clean (001)-oriented C54 TiSi₂ surface, surface Ti atom (bonded to 8 Si, and to F of the adsorbate; 0.1 Å above the adsorbate-free surface's top heavy atom; one of 2 alike) beside reacted F2 (split into 2 × F (on Ti)), surface coverage 0.64 nm⁻² by r²SCAN on r²SCAN+rVV10 geometries (remark: the thin slab distorts; the surface is metastable, as it has a lower form; other products may be lower) -> net Bader charge of the titanium atom in the ground state 1.50 e, Bader charge on Ti in the core-hole state, including the charge of the hole 1.09 e
O/TiN(111) (1 ML in bulk-continuation N sites, 1/3 of the O present as OH), surface Ti atom (bonded to 6 N; 3.6 Å below the surface's top heavy atom; one of 12 alike) by r²SCAN on r²SCAN+rVV10 geometries (remark: an idealized termination) -> net Bader charge of the titanium atom in the ground state 1.76 e, Bader charge on Ti in the core-hole state, including the charge of the hole 1.39 e, full span of initial-state Ti 2p3/2 XPS shifts within the set of like atoms (highest − lowest) 0.16 eV